DFT results

At the r²SCAN+SOC level, the (110) surface of Sr2IrGe [Amm2] (9.5 Å film) shows a computed bandgap energy of 0.00 eV.
According to hybrid DFT (HSE06), the (110) surface of pyrite PdN2 [Pa-3] (3.4 Å film) has a computed bandgap energy of 0.31 eV.